Simulation summary

Within LDA, hexagonal B2 Co3 Lu1 (space group P6/mmm, no. 191) is found to have a density of states within about 0.4 eV of the Fermi level of 0.617 states/eV per atom.

MgHgS2 (space group P-4m2) was studied in RPBE+SOC, where its hole mass (harmonic mean over directions) equals 0.407 m_e.